DFT results

Calculations on TaCuO3 (space group No. 12) with DFT-HSE06 yield a net moment of 0.00 μB per atom.